{"formula": "Co₃In", "sg": "P6₃/mmc, hexagonal", "xc": "r2SCAN meta-GGA", "largest atomic moment [μB]": 2.11, "magnetisation [T]": 1.09, "size of the spin polarisation at Fermi level [%]": 27, "lead of parallel spins over the best other order [meV per magnetic atom]": 41}